formula; symmetry; system; method; remark; E_surf [J m-2]
rhombohedral CaPdCuGa; R3m, rhombohedral; (11-20) surface plane, 17.1 Å thick film; GGA-PBEsol; -; 1.18
hexagonal Ti₂Al; P-62m, hexagonal; (10-10) surface plane, 4.3 Å thick film; SG4; doubtful: it includes the strain energy of another functional's geometry; 1.92
tetragonal Mg₂SSe; I-42d, tetragonal; (110) surface plane, 10.2 Å thick film; GAM; -; 0.50
cubic CaTl₃; Pm-3m, cubic; (111) surface plane, 22.0 Å thick film; r²SCAN; doubtful; 0.41
Ir2Pt; Cmcm; (001) surface, 9.6 Å film; vdW-DF; doubtful: it includes the strain energy of another functional's geometry; 2.45
Zr2Ti2C3; C2/m; (010) surface, 6.5 Å film; GGA-PBEsol; -; 3.15
hexagonal Co₃NiCu₂; P-6m2, hexagonal; (11-20) surface plane, 7.4 Å thick film; GGA-PBEsol; -; 2.57
InGa3PAs3; P1; (010) surface, 8.1 Å film; GGA-PBEsol; -; 0.63